First-principles data

Compound & Space group & System & Functional & Calculated E$_{g}$ [eV] & observed \\
\hline
Cd$_{4}$SSe$_{2}$Te & #65 & - & r2SCAN & 0.00 & - \\
zinc-blende InP & F-43m & - & DD-RSH-CAM & 1.19 & band gap = 1.35 eV (cubic (-43m)) \\
GeSbSe$_{3}$ & #148 & +0.5% uniaxial strain along [1-100] & HSE06+D3(BJ) & 0.36 & - \\
CaZrN$_{2}$ & #166 & -0.5% biaxial strain in the (0001) plane & PBEsol & 0.34 & - \\